First-principles data

## Gd₂SnS₅ (Pbam)
r2SCAN results
hole effective mass along the a axis: 0.60 m0
hole effective mass along the c axis: 1.5 m0
hole effective mass along [010]: 1.5 m0

## Ni5V2O8(OH)4 (C2/m)
r2SCAN+U shifted to the HSE06 gap results
refractive index in the long-wavelength limit: 2.05
electronic contribution to the dielectric constant: 4.22
refractive index n (λ = 589 nm): 2.12
zero-frequency electronic birefringence Δn(0): 0.025
refractive-index anisotropy at 589 nm: 0.028
Abbe number (ν_d): 22

## Na₂CaOsO₆ (P2₁/c)
r2SCAN shifted to the HSE06 gap results
index of refraction for 589 nm light polarized perpendicular to the bc-plane: 2.78
refractive index n along [010] at λ = 589 nm: 2.85
refractive index at 589 nm for light polarized along c: 2.88

## Hf₄C₂SbS (P-6m2)
r2SCAN results
remark: metallic, and in good metals electrons carry most of the heat
K/μ: 1.87
speed of longitudinal sound waves: 4.98 km/s
v_t: 2.79 km/s
average sound speed v_avg: 3.10 km/s
θ_Debye: 366 K
κ_min: 0.92 W m⁻¹ K⁻¹

## K3Mo(PO4)2 (P-3m1)
r2SCAN+U results
ab-plane hole mass: 1.7 m0

## FeMoO₄Cl (P4/nmm)
r2SCAN+U results
shear modulus: 16.6 GPa
Young modulus: 43.1 GPa
transverse contraction ratio: 0.30
mass density: 3.51 g cm⁻³
bulk modulus B: 19.5 GPa
universal anisotropy index (5G_V/G_R + K_V/K_R − 6): 6.6

## K₂ReO₃ (P6₃/mcm)
r2SCAN shifted to the HSE06 gap results
ordinary-ray index of refraction at a wavelength of 589 nm: 1.93
refractive index at 589 nm for light polarized along c: 2.46

## La4BiPTe2 (P2/m)
r2SCAN+rVV10 results
ΔH_f: -1.72 eV per atom

## Y4GeSe3 (I4/mmm)
r2SCAN results
Y 4d partial density of states at the Fermi level per eV per Y atom: 0.55
Ge 4s partial density of states at the Fermi level per eV per Ge atom: 0.003
Ge 4p partial density of states at the Fermi level per eV per Ge atom: 0.13
Se 4p partial density of states at the Fermi level per eV per Se atom: 0.060

## Sc₆Co₅Ni (Cmmm)
r2SCAN results
cell volume per atom: 15.6 Å³/atom

## Fe2SnBr8 (C2/m)
r2SCAN+U+rVV10 results
maximum spin moment within an atomic sphere: 3.84 Bohr magnetons

## Ba₂Cu₃GaSn₄ (P-4m2)
r2SCAN results
reflectance at 450 nm: 48 %
reflectance at 550 nm: 50 %
reflectance at 633 nm: 50 %
reflectance at 650 nm: 50 %